r2SCAN+rVV10 run on Fe2Pt4Ni3 in C2/m, neutral Fe-on-Ni antisite (next to 4 Fe and 8 Pt), 36-atom cell finished: density of states within about 0.4 eV of the Fermi level = 0.741 states/eV per atom, spin polarisation near the Fermi level = -60.06 %, net spin moment of the cell = 43.54 μB, largest spin moment on one atom = 3.380 μB
PBEsol run on MgSnIn4Se8 in #160, neutral Vac_In defect (4-fold site), simulation box of 28 atoms finished: density of states within about 0.4 eV of the Fermi level = 0.111 states/eV per atom